Computed values

Formula & System & Functional & Remark & Result \\
\hline
aqueous-phase oxidative attack of H$_{2}$O$_{2}$ on the Ge–Ge bond of a GeH$_{2}$(GeH$_{3}$)-GeH$_{3}$ cluster representing germanium & concerted oxidation with 4 additional explicit waters, etchant concentration 1 mol L⁻¹ & LC-ωPBE-D3(BJ)/SMD//B3LYP-D4 & this method missed its lab check; the change with temperature is unreliable; ωB97M-V's barriers for Ge and SiGe are far above those from measured etch rates & log10(k$_{Eyring}$/s⁻¹) per bond at 80 °C with 1 mol/L etchant -16.6 \\
non-crystalline In–Ga–Zn oxide with [In]:[Ga]:[Zn] = 3:1:2 & O atom (bonded to 1 In and 2 Zn; 3.20 Å from the defect) at interstitial H (charge -1; as a hydroxyl; nearest metals Ga at 2.4 Å, Ga at 2.5 Å, In at 2.6 Å, In at 2.7 Å and Zn at 3.2 Å) & LAK on r2SCAN geometries & such values missed their lab check; a learned potential made the glass; it may ionize in a larger cell; metals trap two of the electrons, and in HSE06 such forms are almost never as stable as charge +1 & C_Q(¹⁷O) 2.19 MHz \\
single Se atom + free-standing monolayer h-BN with a 6-atom, one-ring pore and 6 rim atoms each terminated by one H & as landed & r2SCAN+rVV10 & - & distance to the membrane center plane 2.09 angstrom; net Bader charge of selenium -0.21 e; atomic magnetic moment of Se, integrated over the PAW sphere 0.00 Bohr magnetons; minimum guest-to-sheet selenium–nitrogen distance r$_{min}$ 2.01 angstrom; maximum atomic displacement Δr$_{max}$ within the membrane 0.23 angstrom; total magnetic moment 0.00 Bohr magnetons \\
non-crystalline In–Ga–Zn oxide with [In]:[Ga]:[Zn] = 1:2:1 & O atom (bonded to 3 Ga; 3.80 Å from the defect) at interstitial H (charge -1; as a hydroxyl; nearest metals Ga at 2.2 Å, Zn at 2.4 Å, Zn at 2.5 Å, Ga at 2.5 Å and Zn at 2.6 Å) & r²SCAN & not checked against measurements; a learned potential made the glass; metals trap two of the electrons, and in HSE06 such forms are almost never as stable as charge +1; includes a lasting rearrangement of the glass; without the cell's charged background, about 0.2 eV higher per unit of positive charge; with the core hole its sign may differ & initial-state O 1s core-level binding energy shift relative to the O average in the defect-free film 0.22 eV; O 1s binding energy shift in the initial-state approximation, relative to the same atom without the defect 0.08 eV \\